Simulation summary

H$_2$ on C-precovered Ir(111) (3.9 C/nm²), slab area 1.03 × 10⁻¹⁴ cm² per cell by rev-vdW-DF2 (remark: an adsorbed state may be short-lived; only a state on top of the layer, and a chemisorbed one may have been missed) => H-H bond length within the adsorbate 0.75 Å
H$_2$(ad) on a Ru(0001) slab preloaded with 2.5 C5H4Et groups per nm², slab area 1.59 × 10⁻¹⁴ cm² per cell by rev-vdW-DF2 (remark: an adsorbed state may be short-lived; only a state on top of the layer, and a chemisorbed one may have been missed) => H-H bond length within the adsorbate 0.76 Å
H$_2$ adsorbate on NiSi$_2$(111), Si-terminated by rev-vdW-DF2 => H-H bond length within the adsorbate 0.75 Å
H$_2$ on H-precovered Rh(211) (15.0 H/nm²), slab area 1.07 × 10⁻¹⁴ cm² per cell by rev-vdW-DF2 (remark: a pose with a barely broken bond is lower; an adsorbed state may be short-lived; only a state on top of the layer, and a chemisorbed one may have been missed; it may split as it lands) => H-H bond length within the adsorbate 0.75 Å
H2 adsorbed on Al-terminated RuAl(100) precovered with 14.9 F per nm², 1.07 nm² cell by rev-vdW-DF2 (remark: the surface itself rearranges) => H-H bond length within the adsorbate 0.75 Å
H$_2$ adsorbate on the Al termination of θ-CuAl$_2$(001) with an existing chlorine adlayer of 9.6 atoms nm⁻², slab area 1.46 × 10⁻¹⁴ cm² per cell by rev-vdW-DF2 (remark: the surface itself rearranges; the layer has a lower arrangement that the search missed; may include a further rebuilding of the surface) => H-H bond length within the adsorbate 0.75 Å
H$_2$* on Si-terminated CoSi$_2$(111) precovered with 16.1 Si*/nm², slab area 1.12 × 10⁻¹⁴ cm² per cell by rev-vdW-DF2 => H-H bond length within the adsorbate 0.75 Å